| Compound | Case | Functional | Remark | ΔE<sub>diss</sub>(0 K) [eV] |
|---|---|---|---|---|
| the gas-phase dissociation GaMe(NH3)⁺ → GaMe⁺ + NH3 | - | ωB97M-V//ωB97X-D3(BJ) | not checked against measurements | 1.43 |
| gas-phase dissociation Zr(OMe)4(OH2)⁺ → Zr(OMe)3(OH2)⁺ + OCH3 | - | ωB97M-V//ωB97X-D3(BJ) | not checked against measurements | 1.06 |
| gas-phase dissociation CF3OCHF2⁺ → CHF2O⁺ (rearranged) + CF3 | parent molecule: difluoromethyl trifluoromethyl ether | ωB97M-V//ωB97X-D3(BJ) | not checked against measurements; the ion is at best metastable | -0.80 |
| the gas-phase dissociation As(OH)⁻ → As⁻ + OH | - | ωB97M-V//ωB97X-D3(BJ) | not checked against measurements | 3.24 |